Computed values

Within HSEsol, the strontium scandium selenide SrSc₂Se₄ (P2/m, no. 10) is found to have a total magnetic moment per atom of 0.00 Bohr magnetons per atom.
The (101̄) surface of lanthanum lutetium selenide LaLuSe₃ (P2₁/m, no. 11) was studied in r2SCAN+rVV10, where its surface energy σ equals 0.89 J m⁻².
the calcium indium arsenide CaIn₂As₂ (P6₃/mmc, no. 194) was studied in r2SCAN, where its bulk modulus B equals 53 GPa.
Within r2SCAN, the lanthanum selenide LaSe₂ (P2₁/c, no. 14) is found to have a V/N of 26.4 Å3/atom.
Within r2SCAN, of the electrons alone, at long wavelengths, ZnSc₃Ga₅TiO₁₅ (C2/m, no. 12) is found to have a double refraction of 0.109 and an optical refractive index of 2.009.
Within r2SCAN, CsSc₄As₂Te₃ (P6̄m2, no. 187) is found to have a calculated band gap of 0.00 eV.
Ti2TaCN2 (I4/mmm) was studied in r2SCAN, where its calculated band gap equals 0.00 eV.
Within HSE06, the lithium carbide Li₂C₂ (Immm, no. 71) is found to have a calculated direct gap Eg^dir of 4.68 eV.
CuHgBe₂GaTe₅ (P2₁, no. 4) was studied in HSE06, where its calculated band gap equals 1.61 eV.
As measured, PbS (rocksalt, Fm-3m) has a smallest direct gap of 0.41 eV (300 K, direct). Within HSE06, the lead sulfide PbS (P4/mnc, no. 128) is found to have a calculated direct gap Eg^dir of 1.18 eV.
Within r2SCAN+rVV10, Cu(BF₄)F₂ (P2₁/c, no. 14) is found to have a calculated band gap of 1.16 eV.
Within r2SCAN, the potassium tungsten nitride KW₂N₃ (P6̄m2, no. 187) is found to have a theoretical density of 10.78 g/cc, a signed distance to the hull of all other phases (positive above) of 12 meV/atom, a cohesive energy (E_coh) of 5.75 eV/atom and a N(EF) of 0.15 per eV per atom.